Computed values

compound	space group	system	theory	remark	result
Gd-substituted wurtzite Al₀.₈₃Sc₀.₁₇N (8.33% cation-site substitution)	-	cell and ions relaxed to zero stress, one Al₃₆Sc₈Gd₄N₄₈ SQS cell, single ferroelectric domain	HSE06 hybrid DFT	not checked against measurements	e33 2.10 C/m2; e31 -0.70 C/m2; e15 -0.31 C/m2; effective thin-film piezoelectric coefficient e31,f -1.74 C/m2
initially bare Cu(110), after adsorbing 2.8 Br per nm²	-	reaction HBr(g) → Br(surface) + 1/2 H2(g), 0.72 nm² cell	rev-vdW-DF2//r2SCAN+rVV10	r2SCAN+rVV10 missed its lab check	ΔEr averaged over coverage from 0 to this value -1.59 eV
adsorbed TaBr on Si-terminated TaSi₂(101̄2)	-	-	RPBE//rev-vdW-DF2	the same calculation in rev-vdW-DF2 missed its lab check	E_form (ref. Ta(s), HBr(g), H₂(g)) -1.67 eV
tetragonal (P42/nmc) phase of HfO₂ doped with Ba on 3.12% of cation sites, with 1.56% of the O sites vacant for charge compensation	-	Hf₃₁BaO₆₃ SQS supercell, one configuration, matched to the polar phase's (111) plane at -1% biaxial strain, own lowest-energy orientation	DFT (PBEsol)	not checked against measurements; the tetragonal cell is distorted, and is tetragonal only on average	shortest lattice parameter of the pseudocubic cell 5.075 Å; middle pseudocubic lattice parameter 5.082 Å; longest pseudocubic axis 5.101 Å
Ru atom dissolved interstitially in amorphous Si₂N₂O	-	EF − E_VBM = Eg/2	r2SCAN+rVV10 on r2SCAN geometries	not checked against measurements; a learned potential made the glass; no lower charge was tried; the guest binds to a flaw of the glass in some cells	ground-state charge state -1 e
CH3CCH adsorbed on Al-terminated RuAl(100)	-	-	r2SCAN+rVV10//rev-vdW-DF2	the same calculation in rev-vdW-DF2 missed its lab check on binding energies; the program warned about an electronic state	Gibbs adsorption energy within the harmonic approximation at 200 °C and 10 Pa -0.27 eV; Gibbs adsorption energy within the harmonic approximation at 300 °C and 10 Pa -0.02 eV; Gibbs adsorption energy within the harmonic approximation at 400 °C and 10 Pa 0.23 eV
gaseous AsH2Br	-	name: bromoarsine	binary-encounter-Bethe (BEB) theory on Hartree-Fock orbitals with an ωB97M-V threshold	not checked against measurements	Maxwellian-averaged ionization rate coefficient at an electron temperature of 2 eV 3e-16 m³/s; Maxwellian-averaged ionization rate coefficient at an electron temperature of 3 eV 2.4e-15 m³/s; Maxwellian-averaged ionization rate coefficient at an electron temperature of 5 eV 1.5e-14 m³/s; Maxwellian-averaged ionization rate coefficient at an electron temperature of 10 eV 7.2e-14 m³/s
surface reaction CoO(ads) → Co(ads) + O(ads) on Co(0001)	-	-	optB88-vdW//rev-vdW-DF2	the same calculation in rev-vdW-DF2 missed its lab check; the saddle has no imaginary mode on a rigid slab	activation energy from the adsorbed reactant 0.06 eV
Hf₂Si	I4/mcm	r2SCAN lattice parameters and atomic positions	r2SCAN with spin–orbit coupling	-	ballistic conductance per unit area across the (001) plane 0.491 ×10¹⁵ S/m²; ballistic conductance per unit area across the (100) plane 0.269 ×10¹⁵ S/m²; ballistic conductance per unit area across the (110) plane 0.265 ×10¹⁵ S/m²; ballistic conductance per unit area across the (101) plane 0.434 ×10¹⁵ S/m²; ballistic conductance per unit area across the (111) plane 0.397 ×10¹⁵ S/m²
2H-AlN	-	Zn interstitial (Znᵢ), net charge +2 e	DFT (PBEsol)	-	minimum principal value of the onsite force-constant tensor Φii of the zinc atom 9.0 eV/Å²; Zn self-force constant in the principal direction of intermediate stiffness 9.3 eV/Å²; maximum principal value of the onsite force-constant tensor Φii of the zinc atom 22.1 eV/Å²
bare Mo(110)	-	adsorbed product of the step WF5* → WF4* + F* (earlier: WF6 dissociates at its bond to F), coverage 0.89 per nm²	r2SCAN on r2SCAN+rVV10 geometries	the product may have lower forms	electron work function (EWF) with adsorbate 4.84 eV
amorphous SiCN:H dielectric whose H atomic fraction is 21% (represented by Si₄₆N₃₂C₂₆H₂₈)	-	one H2O molecule, transition state, bottleneck of one cell, ring atoms: 9 Si, 4 C and 5 N, center to nearest atom of unperturbed glass: 1.68 Å, shortest contact: 1.52 Å for H–N	r2SCAN+rVV10	the glass is a bond-switching model; for the intact gas, which may also react with the glass	molecular Bader charge -0.08 e; largest bond distance within the molecule 1.005 Å; maximum atomic displacement of the glass 0.42 Å; deformation energy of the glass 0.53 eV
gaseous LaCl3(OMe2)	-	name: trichloro(dimethyl ether)lanthanum	r2SCAN-D4//ωB97X-D3(BJ)	not checked against measurements	vertical ionization energy 9.80 eV; ionization energy (adiabatic) 9.36 eV; EA_ad 0.72 eV; anion VDE 1.26 eV
an O vacancy near the interface of amorphous SiO2 on amorphous InGaZnO4 (model 2)	-	3.4 Å into the amorphous InGaZnO4 from interface 2, total charge 0, reaction: the O vacancy + H2 → 2 H on its cations	RPBE	one path at one site in one model; not checked against measurements	activation barrier in the forward direction 0.87 eV; reverse reaction barrier 0.69 eV; energy difference between final and initial states, E_f − Ei 0.17 eV
Si3Ge (P-4m2) with Sb on 2.08% of the Si sites (7.5×10²⁰ cm⁻³)	-	ordered alloy, periodic array of neutral dopants, site beside 2 Si and 2 Ge, at the undoped r2SCAN lattice, site symmetry mm2, no spin-orbit coupling	TASK on r2SCAN geometries	the same calculation in HSE06 missed its lab check; another form is close in energy, and other methods may prefer it	calculated change in the gap between the host-like VBM and CBM on doping -0.031 eV
adsorbate-free β-Ga₂O₃(010)	-	ligand transfer O* + CCl4 → O-CCl3* + Cl*, which hands Cl to a top Ga atom (originally bonded to 3 O), lateral cell area of 1.37 nm²	r2SCAN+rVV10	not checked against measurements; the surface is metastable, as it has a lower form	binding energy of the reactant on the surface before reaction (negative if bound) -0.92 eV; reaction energy from the separated reactants to the product -2.99 eV
two-layer SnS₂ with antiparallel alignment and atomic planes ordered AbC AcB from bottom to top	-	strain: -4% biaxial, stacking order: bottom → top, anions: uppercase	optB86b-vdW	not checked against measurements	electrostatic potential of the top vacuum region relative to the bottom one 4.3 mV; rigid-layer shear mode frequency 18.0 1/cm; layer-breathing phonon frequency with the layers treated as rigid 32.1 1/cm; atom-averaged electrostatic potential of the upper layer minus that of the lower layer 5.9 mV
F occupying the oxygen site in amorphous 3:2:1 In-Ga-Zn oxide	-	site-averaged, EF at the CBM, relative to ½F₂ and ½O₂	HSE06 (relaxed in HSE06)	a learned potential made the glass; not checked against measurements	formation energy at charge +1 -0.92 eV
methylated amorphous SiO₂ with 2.8 Si-CH₃/nm² and 1.4 OH/nm² (model of SiOCH)	-	dicarbonyl(cyclopentadienyl)(ethyl)ruthenium adsorbed on a full inhibitor layer of (dimethylamino)trimethylsilane (bound by SiMe3(NMe2) + H* → SiC3H9* + C2H7N; 0.7 per nm²), lateral cell area: 1.45 nm²	r2SCAN+rVV10	one patch of a glass that a learned potential made; the slab may have a lower form	closest H···Si contact, H of the molecule to Si of the surface 2.98 Å; height of the precursor Ru atom above the topmost heavy atom of the undisturbed layer 0.5 Å; net Bader charge on the adsorbed molecule 0.01 e
the aqueous cleavage of the Si-N bond of Si(NH2)F2-NH2 (a cluster model of silicon nitride) by F⁻	-	3 further explicit waters, etchant at 1 mol/L, associative path	ωB97M-V/SMD//B3LYP-D4	this method missed its lab check	G(TS4) − G(separated reactants) for Si–F bond formation at 25 °C 26.6 kJ mol⁻¹; free energy ΔG of the fourth reaction intermediate referenced to infinitely separated reactants (adduct, 25 °C) -13.5 kJ mol⁻¹; Gibbs energy change from the isolated reactants to the fifth transition state (H transfer) at 25 °C -10.2 kJ mol⁻¹; ΔG(INT5, adduct) at 25 °C relative to separated reactants -15.3 kJ mol⁻¹; Gibbs energy of the sixth transition state relative to the separated reactants (H transfer, 25 °C) -1.3 kJ/mol; Gibbs free energy of intermediate 6 (adduct) relative to the separated reactants at 25 °C -3.5 kJ mol⁻¹
TS3 structure on the Ga–As cleavage pathway of GaCl₂(H₂O)-AsH₂ (a molecular model of GaAs) reacting with HBr in water	-	3 further explicit waters, etchant at 1 mol/L, its parts already together, a path on which the metal first binds the new group; at this point: Ga-As breaks	B3LYP-D4/C-PCM	-	distance between the central Ga and the leaving As 2.951 Å; imag. freq. (abs. value) 58 1/cm
aqueous conversion of [In(C6H4O2)2(H2O)2]⁻ (octahedral, singlet, ligand bound by 4 phenolic O) to [In(C6H4O2)(C6H5O2)(OH)(H2O)2]⁻ (octahedral, singlet, ligand bound by 3 phenolic O, protonated at phenolic O)	-	balanced by liquid water; ligand, in any protonation state: catecholate	PBE0-D3(BJ)/SMD//B3LYP-D4 with no outer waters	not checked against measurements	standard-state Gibbs free energy change (25 °C) 22.1 kJ mol⁻¹
Ni(acac)2 on α-Al₂O₃(0001) bearing 15.3 nm⁻² bridging OH	-	undissociated, 0.73 molecules/nm²	r2SCAN+rVV10	-	adsorption-induced deformation energy of the surface 0.10 eV; distortion energy of the adsorbate, E_dist,ads 0.11 eV; adsorbate-slab interaction energy, excluding deformation energies -1.88 eV; adsorption energy contribution from nonlocal vdW correlation -0.86 eV
a single Ag adatom on Si(100)-(2×1), with one H on each dimer atom	-	-	rev-vdW-DF2	the same calculation in r2SCAN+rVV10 missed its lab check on barriers; it lies within the top layers, so is no ordinary adatom	Ed (hopping, easiest direction) 0.086 eV; Ea for hopping along the second-fastest diffusion direction 0.646 eV
Pb-doped anatase TiO₂ with 1 Pb on the Ti sublattice and 2 H at interstitial sites per 8 f.u.	-	minimum-energy configuration among those examined, no residual stress, sp. gr. P2, anatase parent-cell axes (a ≤ b), monodomain at constant strain and 0 K	DFT (PBEsol)	the same calculation in r2SCAN+rVV10 missed its lab check	directionally averaged static relative permittivity εr 35.0; total (electronic + ionic) dielectric constant along a 37.9; static dielectric tensor component εbb 37.9; static dielectric constant along c 29.1
solution-phase reaction HF + Si(NH₂)(NHSiH₃)₃ → SiH₃(NH₂) + SiF(NH₂)(NHSiH₃)₂ (solvent: water)	-	undissociated solutes at 1 mol L⁻¹ in pure water, no explicit solvent molecules	r2SCAN-D4/SMD//B3LYP-D4	checked against only a few measurements; the continuum hydrates HF too weakly	reaction Gibbs energy ΔrG at 25 °C -86.7 kJ mol⁻¹
hydrogenated amorphous SiC with 42 atomic percent hydrogen (simulated as Si₄₀C₄₄H₆₀)	-	one Ar atom, bottleneck geometry for a single cell: centre to nearest atom of the empty glass 0.98 Å, shortest guest–glass separation Ar···H 2.23 Å	r2SCAN+rVV10	the glass is a bond-switching model; the top is approximate, as no saddle converged	distance covered in the barrier-crossing hop 6.7 Å; maximum net host-atom displacement Δr_max for the jump 0.6 Å; saddle-point energy of that single hop relative to its higher-energy endpoint (lower-precision settings) 1.43 eV; single-jump Ea from the more stable side (coarser settings) 2.51 eV
ordered Hf₀.₅Zr₀.₅O₂	Cmmm	substitutional P on the O site (P_O), Wyckoff 4g, CN = 1 (Hf) + 2 (Zr), ⟨d⟩ = 2.10 Å	r2SCAN with HSE06 band edges	such peaks were too low in GaN; this method missed its lab check on levels	peak photon energy emitted if hole capture by the -1 charge state is radiative 1.73 eV
Ti₅Si₃	P6₃/mcm	substitutional Zn on the Ti site (Zn_Ti), lowest of the nonequivalent sites, elemental-reference or zero-vacancy-energy bounds for the rich limits, equilibrium with other compounds disregarded	optB86b-vdW on r2SCAN geometries	not checked against measurements	defect formation energy of dissolved Zn, Ti-rich chemical potentials, bulk Zn reference 1.77 eV; defect formation energy of dissolved Zn, Si-rich chemical potentials, bulk Zn reference 0.53 eV
one Ni atom filling a single Co vacancy 0.7 Å beneath the Si-terminated (111) facet of CoSi₂	-	-	rev-vdW-DF2	this method missed its lab check on pure metals; the thin clean slab is slightly more stable with its upper planes slid	substitution energy (Ni taken from ferromagnetic solid Ni, Co returned to ferromagnetic solid Co) -0.13 eV; energy change on moving the impurity to this site from an equivalent site 3.8 Å below the surface -0.14 eV
NbSi₂	P6₂22	substitutional Al on the Nb site (Al_Nb)	LAK + defect scattering theory	not checked against measurements	isotropic average of the dilute-limit defect resistivity per at.% 63.1 μΩ cm per at.%
gas-phase ion-pair formation e⁻ + NEt3 → CH3CH2N(CH2CH2)CH2CH3⁺ (rearranged) + H⁻ + e⁻	-	parent molecule: triethylamine	B2GP-PLYP-D3(BJ)//ωB97X-D3(BJ)	not checked against measurements	thermodynamic threshold (T = 0 K) 8.03 eV